{"compound": "short-circuited SrVO3/PbZr0.5Ti0.5O3/SrVO3 (001) capacitor with a tetragonal P4mm film and SrO-terminated electrodes", "system": "17 cation planes thick, ending in (Zr,Ti)O2, ordered alloy, cubic perovskite SrVO3 strained to fit the film, abrupt single-domain model, planes counted from the interface that the polarization points away from", "method": "r2SCAN+rVV10", "remark": "not checked against measurements", "polar cation–anion offset (out of plane, cation plane no. 1) [Å]": 0.34, "polar cation–anion offset (out of plane, cation plane no. 2) [Å]": 0.35, "polar cation–anion offset (out of plane, cation plane no. 3) [Å]": 0.29, "polar cation–anion offset (out of plane, cation plane no. 4) [Å]": 0.37, "polar cation–anion offset (out of plane, cation plane no. 5) [Å]": 0.28, "polar cation–anion offset (out of plane, cation plane no. 6) [Å]": 0.37}
{"compound": "a shorted capacitor of wurtzite Al0.67Sc0.33N (0001) between Pt(111) electrodes", "system": "8 cation planes thick, ordered alloy with zigzag chains of the rarer cation, fcc Pt strained to fit the film, abrupt single-domain model, polarized from bottom to top, with one N vacancy in the layer of cation plane 4 from the bottom, one per 55 Å², neutral cell, planes counted from the interface that the polarization points away from", "method": "r2SCAN+rVV10", "remark": "not checked against measurements", "polar cation–anion offset (out of plane, cation plane no. 1) [Å]": 0.38, "polar cation–anion offset (out of plane, cation plane no. 2) [Å]": 0.44, "polar cation–anion offset (out of plane, cation plane no. 3) [Å]": 0.43, "polar cation–anion offset (out of plane, cation plane no. 4) [Å]": 0.50, "polar cation–anion offset (out of plane, cation plane no. 5) [Å]": 0.55, "polar cation–anion offset (out of plane, cation plane no. 6) [Å]": 0.54}
{"compound": "a shorted capacitor of wurtzite AlN (0001) between W(110) electrodes", "system": "8 cation planes thick, bcc W strained to fit the film, abrupt single-domain model, polarized from bottom to top, with one N vacancy in the layer of cation plane 7 from the bottom, one per 42 Å², neutral cell, planes counted from the interface that the polarization points away from", "method": "r2SCAN+rVV10", "remark": "not checked against measurements", "polar cation–anion offset (out of plane, cation plane no. 1) [Å]": 0.58, "polar cation–anion offset (out of plane, cation plane no. 2) [Å]": 0.58, "polar cation–anion offset (out of plane, cation plane no. 3) [Å]": 0.58, "polar cation–anion offset (out of plane, cation plane no. 4) [Å]": 0.58, "polar cation–anion offset (out of plane, cation plane no. 5) [Å]": 0.58, "polar cation–anion offset (out of plane, cation plane no. 6) [Å]": 0.58}